{"compound": "Si(CH₃)(OH)* → CH₃* + SiOH* on Mo(110)", "method": "rev-vdW-DF2", "remark": "this method missed its lab check", "activation energy (Ea) relative to the adsorbed reactant state [eV]": 0.58}
{"compound": "reaction SiHN(CH3)2* → SiN(CH3)2* + H* on Si-terminated ZrSi2(021) (axes c < a < b)", "method": "rev-vdW-DF2", "remark": "this method missed its lab check", "activation energy (Ea) relative to the adsorbed reactant state [eV]": 0.26}